cubic In5S8 (space group F-43m), (111) slab, terminated by half a layer of In over In and 4 S by r2SCAN => WF 5.85 eV
hexagonal Ni20Y6P13 (space group P-6), (10-10) slab, terminated by half a layer of Y over Ni by r2SCAN => WF 3.55 eV